Computed values

| Formula | System | Functional | Remark | Partial-Hessian imaginary frequency (remaining host atoms fixed) [cm⁻¹] | Ge–Ge distance between the attacked center and the leaving atom [Å] | Ge(attacked)–S(molecule) distance [Å] | Distance between the attacking molecule's sulfur and the transferring hydrogen [Å] | Distance between the leaving-group germanium and the transferring hydrogen [Å] |
|---|---|---|---|---|---|---|---|---|
| glassy GeSe | reaction Ge-Ge + H2S → Ge-SH + H-Ge of one molecule with one Ge-Ge bond, at the TS, representative 2.72 Å Ge–Ge bond, attacked Ge with 2 Se + 1 Ge neighbours, leaving Ge with 2 Se + 2 Ge neighbours at 114°, 115°, 127° to the bond | r²SCAN+rVV10 | a learned potential made the glass | 423 | 3.10 | 2.46 | 1.62 | 1.76 |